According to r2SCAN + one-dimensional multiphonon theory with HSE06 coupling, interstitial F in monoclinic HfO2 (P21/c) (net spin 1 μB at charge 0 and 0 μB at charge -1, in a metastable form at charge -1) (remark: the host also self-traps holes; from an extrapolated curve; such values missed their lab check badly, and real capture can be far faster) has a hole trapping cross-section at room temperature, direct multiphonon mechanism, trap charge -1 before capture of 7.9e-15 cm².
At the HISS + one-dimensional multiphonon theory with HSE06 coupling level, a Re interstitial in c-Si (spin-polarized, total moment 0 μB at charge state +1 and 1 μB at charge state 0) (remark: from an extrapolated curve; other routes probably dominate; such values missed their lab check badly, and real capture can be far faster) shows a σ_n(T = 300 K) for direct multiphonon capture of an electron at a defect of charge +1 of 1.5e-23 cm².
At the HSE06 + one-dimensional multiphonon theory level, O on C's site next to a vacancy of Si in 4H-SiC (P63mc) (on the hexagonal site of C and the quasi-cubic site of Si, net spin 2 μB at charge 0 and 1 μB at charge -1) (remark: from an extrapolated curve; other routes probably dominate; such values missed their lab check badly, and real capture can be far faster) shows a σ_n(T = 300 K) for direct multiphonon capture of an electron at a defect of charge 0 of 3e-20 cm², a σ_n(T = 150 K) for direct multiphonon capture of an electron at a defect of charge 0 of 2.8e-20 cm², a σ_n(T = 450 K) for direct multiphonon capture of an electron at a defect of charge 0 of 4.7e-20 cm², a direct multiphonon rate coefficient for electron capture at room temperature into the defect with initial charge q = 0 of 5.8e-13 cm³/s and an activation energy of the electron capture cross-section near 300 K, charge state 0 of 0.02 eV.
At the DD-r2SCAN + one-dimensional multiphonon theory with HSE06 coupling level, P at the N position in β-Si3N4 (N site, CN = 3 (Si), d_avg = 1.74 Å, M = 0 μB (q = 0), 1 μB (q = -1)) (remark: one charge is never the lowest (negative U); the carrier changes its orbital on the way; from an extrapolated curve; such values missed their lab check badly, and real capture can be far faster) shows a σ_n(T = 300 K) for direct multiphonon capture of an electron at a defect of charge 0 of 1.8e-14 cm².
According to r2SCAN + one-dimensional multiphonon theory with HSE06 coupling, Os at the Al position in α-Al2O3 (R-3c) (spin-polarized, total moment 2 μB at charge state +1 and 1 μB at charge state 0) (remark: from an extrapolated curve; other routes probably dominate; such values missed their lab check badly, and real capture can be far faster) has a hole trapping cross-section at room temperature, direct multiphonon mechanism, trap charge 0 before capture of 1.8e-21 cm².
At the DD-r2SCAN + one-dimensional multiphonon theory with HSE06 coupling level, Mo on Zr's site in monoclinic ZrO2 (P21/c) (net spin 1 μB at charge +1 and 2 μB at charge 0) (remark: from an extrapolated curve; other routes probably dominate; such values missed their lab check badly, and real capture can be far faster) shows a σ_n(T = 300 K) for direct multiphonon capture of an electron at a defect of charge +1 of 2e-22 cm².
According to r2SCAN + one-dimensional multiphonon theory with HSE06 coupling, the Sn-vacancy pair (Sn_Ga–V_N) in wurtzite GaN (P63mc) (spin-polarized, total moment 0 μB at charge state +2 and 1 μB at charge state +1) (remark: other routes probably dominate; such values missed their lab check badly, and real capture can be far faster) has a hole trapping cross-section at room temperature, direct multiphonon mechanism, trap charge +1 before capture of 5.9e-23 cm².
According to HSE06 + one-dimensional multiphonon theory, a N interstitial in beta-Ga2O3 (total magnetization (μB): 0 for q = +3, 1 for q = +2, metastable minimum for q = +3) (remark: the same atoms are lower as another defect; the host also self-traps holes; the repulsion is overstated; such values missed their lab check badly, and real capture can be far faster) has a hole trapping cross-section at room temperature, direct multiphonon mechanism, trap charge +2 before capture of 1.4e-24 cm², a hole trapping cross-section at 450 K, direct multiphonon mechanism, trap charge +2 before capture of 2.1e-23 cm² and a hole capture coefficient C_p at room temperature by direct multiphonon capture, initial charge state +2 of 8.4e-18 cm³/s.
At the r2SCAN + one-dimensional multiphonon theory with HSE06 coupling level, Ni at the Si position in zinc-blende SiGe (atomically ordered alloy, net magnetization 2 μB/cell (q = 0), 1 μB/cell (q = -1)) (remark: the same atoms are lower as another defect; the spin is unsure; the carrier changes its orbital on the way; from an extrapolated curve; such values missed their lab check badly, and real capture can be far faster) shows a σ_n(T = 300 K) for direct multiphonon capture of an electron at a defect of charge 0 of 6.4e-17 cm².
According to DD-r2SCAN + one-dimensional multiphonon theory with HSE06 coupling, interstitial N in α-quartz SiO2 (P3221) (net spin 1 μB at charge -2 and 0 μB at charge -3, in a metastable form at charge -2) (remark: one charge is never the lowest (negative U); an unsure charge correction; one vibration describes it poorly; the repulsion is overstated; such values missed their lab check badly, and real capture can be far faster) has a σ_n(T = 300 K) for direct multiphonon capture of an electron at a defect of charge -2 of 9.2e-24 cm².
According to HSE06 + one-dimensional multiphonon theory, a Zn-site vacancy in zincite (ZnO) (spin-polarized, total moment 2 μB at charge state 0 and 1 μB at charge state -1) (remark: the carrier changes its orbital on the way; from an extrapolated curve; near or past the s-wave limit, so it only shows fast capture; such values missed their lab check badly, and real capture can be far faster) has a hole trapping cross-section at room temperature, direct multiphonon mechanism, trap charge -1 before capture of 2.8e-13 cm², a hole trapping cross-section at 150 K, direct multiphonon mechanism, trap charge -1 before capture of 4.8e-13 cm², a hole trapping cross-section at 450 K, direct multiphonon mechanism, trap charge -1 before capture of 2.1e-13 cm², a hole capture coefficient C_p at room temperature by direct multiphonon capture, initial charge state -1 of 2.5e-06 cm³/s and a thermal activation energy of σ_p near 300 K, hole capture by the defect in charge state -1 of -0.02 eV.
According to r2SCAN + one-dimensional multiphonon theory with HSE06 coupling, Tc on Ga's site in InGaZnO4 (P2/m) (with its cations ordered, net spin 2 μB at charge +2 and 3 μB at charge +1) (remark: from an extrapolated curve; other routes probably dominate; such values missed their lab check badly, and real capture can be far faster) has a σ_n(T = 300 K) for direct multiphonon capture of an electron at a defect of charge +2 of 1.1e-17 cm².